First-principles data

When a freestanding sheet of SnTiSe4 is calculated with DFT (PBEsol), the density of states N(E) averaged over approximately E_F ± 0.2 eV is 0.207 states/eV per atom.
We ran DFT-LDA on Ge2Ga2Te5 [P-3m1, trigonal] and found that its density of states N(E) averaged over approximately E_F ± 0.2 eV is 0.445 states/eV per atom.
We ran DFT (PBE) on ordered Si0.5Ge0.5 [P2/c, monoclinic] and found that its density of states N(E) averaged over approximately E_F ± 0.2 eV is 0.392 states/eV per atom.
We ran DFT (PBE) on Al2Pd [Fm-3m, cubic] and found that its density of states N(E) averaged over approximately E_F ± 0.2 eV is 0.390 states/eV per atom, its mean Fermi velocity ⟨v_F⟩ is 10.57 10⁵ m/s, its Hill shear modulus is 33.19 GPa, its E_VRH is 90.47 GPa, its elastic stiffness constant C11 is 146.6 GPa and its elastic stiffness constant C12 is 91.50 GPa.
We ran WC on NiPtCoMn [Imma, orthorhombic] (-3% biaxial strain in the (001) plane, other dimensions held) and found that its density of states N(E) averaged over approximately E_F ± 0.2 eV is 1.134 states/eV per atom, its spin polarisation of the electronic states near the Fermi level is 33.52 % and its highest spin magnetic moment among all atomic sites is 2.704 μ_B.
When Cu5Pt [C2/m, monoclinic] (-0.5% uniaxial strain along [001]) is calculated with TPSS, the density of states N(E) averaged over approximately E_F ± 0.2 eV is 0.318 states/eV per atom.
When C54 TiSi2 [Fddd] (+2% biaxial strain in the (001) plane) is calculated with r2SCAN meta-GGA, the density of states N(E) averaged over approximately E_F ± 0.2 eV is 0.344 states/eV per atom.
We ran DFT-LDA on rocksalt ZrN (-2.4% uniaxial strain along [110], other dimensions held) and found that its density of states N(E) averaged over approximately E_F ± 0.2 eV is 0.314 states/eV per atom and its mean Fermi velocity ⟨v_F⟩ is 10.46 10⁵ m/s.